{"compound": "tungsten molybdenum telluride (WMoTe4)", "space_group": "P-3m1, no. 164", "method": "HSE06@PBE", "calculated band gap [eV]": 1.10}
{"compound": "Ti2Pt2SSe7", "space_group": "P3m1", "system": "+5.4% shear strain between [1-100] and [11-20]", "method": "PBE+D3(BJ)", "mean distance to the nearest neighbour [Å]": 2.498, "shortest distance from S to its first shell of neighbours [Å]": 2.433, "longest distance from S to its first shell of neighbours [Å]": 2.470}
{"compound": "L10 TiGa", "space_group": "P4/mmm, no. 123", "system": "+2.4% uniaxial strain along [001], other dimensions held", "method": "GGA-PBE", "mean distance to the nearest neighbour [Å]": 2.815, "shortest distance from Ti to its first shell of neighbours [Å]": 2.815, "longest distance from Ti to its first shell of neighbours [Å]": 2.846}
{"compound": "In6P3As2Sb", "space_group": "P3m1", "system": "-1% biaxial strain in the (0001) plane", "method": "rev-vdW-DF2", "calculated band gap [eV]": 0.00}